Within r2SCAN+U, Sr6Co3FeO12 (No. 5) is found to have a ΔE_f of -2.31 eV per atom.